Calculated properties

monoclinic LaRuAl in C2/m was studied in DFT-r2SCAN, where its bulk modulus equals 73 GPa.
hexagonal VIrSi in P-62m was studied in PBEsol+SOC, where its density of states within about 0.2 eV of the Fermi level equals 0.964 states/eV per atom, its largest spin moment on one atom equals 0.913 μB and its largest orbital moment on one atom, in size equals 0.029 μB.
Within AM05, tetragonal BaCu6As2 in P4/mmm is found to have a density of states within about 0.2 eV of the Fermi level of 0.321 states/eV per atom.
rhombohedral KTlInTiCl6 in R3 was studied in DFT-HSE06, where its volume equals 31.0 Å³/atom.
wurtzite zinc sulfide in P6_3mc was studied in DFT-HSE06, where its lattice constant a equals 3.835 Å, its lattice constant c equals 6.281 Å, its density equals 4.045 g/cm³, its mean distance to the nearest neighbour equals 2.349 Å, its shortest distance from Zn to its first shell of neighbours equals 2.349 Å and its longest distance from Zn to its first shell of neighbours equals 2.355 Å. When it is measured, a = 3.82, c = 6.238 Å (wurtzite) and the density is 4.09 g/cm³ (wurtzite 2H, X-ray density).
tetragonal cadmium orthogermanate in I4/mmm was studied in DFT-PBEsol, where its mean electron effective mass equals 0.15 m_e. Experimentally, Cd2GeO4 (amorphous) has an electron mass of 0.33 m_e.
Within DFT-PBEsol, orthorhombic iron disilicide (-2% equibiaxial strain in (010)) (remark: doubtful: two programs disagree under PBEsol) is found to have a mean electron effective mass of 4.38 m_e.
Within GAM, ZrFeRu4 in F-43m (on the lattice of ZrFeCo4) is found to have a net magnetic moment of 0.76 μB/atom.
Within B3LYP, monoclinic Cs2PbZn2S4 in C2/m is found to have a computed smallest direct gap of 3.031 eV.
orthorhombic ordered Sr0.5Ca0.5AuIn4 in Pmm2 was studied in optB88-vdW (remark: doubtful: it includes the strain energy of another functional's geometry), where its formation energy equals -0.32 eV/atom.
Within HSE06+D3, rhombohedral arsenic trichloride in R-3 is found to have a lowest optical phonon at the zone centre (negative if imaginary) of 29.26 cm⁻¹.
orthorhombic BaCaHgP2 in Cmc2_1 was studied in DFT-r2SCAN, where its formation energy equals -1.03 eV/atom.
Cr3Au5 in Cmmm was studied in DFT-HSE06 (remark: not the ground state), where its net magnetic moment equals 1.71 μB/atom.
trigonal GeSi5 in P3m1 (+1.2% [11-20] uniaxial strain) was studied in DFT-PBEsol, where its energy relative to the unstrained cell equals 1.444 meV/atom and its uniaxial stress, positive in tension equals 1.909 GPa.
Within DFT-r2SCAN, La12Sn3Al in P4/mmm is found to have a computed band gap of 0.00 eV.
orthorhombic ordered ZrFe4Si0.5Ge1.5 in Amm2 (FM ordering) was studied in DFT-r2SCAN, where its net magnetic moment equals 1.37 μB/atom.
tetragonal La2CuIrAs2O2 in P-4m2 was studied in DFT-PBEsol, where its volume equals 17.7 Å³/atom.
Within DFT (LDA), tetragonal CaRu2BSi2 in P4/mmm (remark: doubtful: it includes the strain energy of another functional's geometry) is found to have a formation energy of -0.58 eV/atom.
tetragonal ordered Sr0.5Ca0.5B2C2 in I422 was studied in DFT-HSE06, where its lattice constant a equals 5.364 Å, its lattice constant c equals 7.834 Å, its density equals 3.226 g/cm³ and its mean distance to the nearest neighbour equals 1.788 Å.
trigonal CoAg2AuIn2 in P3m1 was studied in MS-PBEl, where its density of states within about 0.2 eV of the Fermi level equals 0.281 states/eV per atom, its spin polarisation near the Fermi level equals -12.11 % and its largest spin moment on one atom equals 1.868 μB.
Within PBEsol+SOC, tetragonal CuGeOS in P4/nmm is found to have a computed band gap of 0.00 eV.
orthorhombic ordered Ta0.5Nb0.5Mo in Pmmm (-3% equibiaxial strain in (010)) was studied in SOGGA, where its volume equals 15.7 Å³/atom.
Within DFT-HSE06, 8H-silicon carbide is found to have a lattice constant a of 3.072 Å, a lattice constant c of 20.09 Å, a density of 3.244 g/cm³, a mean distance to the nearest neighbour of 1.881 Å, a shortest distance from C to its first shell of neighbours of 1.880 Å and a longest distance from C to its first shell of neighbours of 1.889 Å. In experiments on it, a = 3.079, c = 20.147 Å (8H). In experiments on SiC (α (hexagonal), P63mc), the density is 3.217 g/cm³.
KLiTeBr4Cl2 in C2 was studied in DFT-PBEsol, where its density equals 3.293 g/cm³, its mean distance to the nearest neighbour equals 2.669 Å, its lattice constant a equals 6.787 Å, its lattice constant b equals 11.87 Å, its lattice constant c equals 7.065 Å and its β of the conventional cell equals 91.47 °.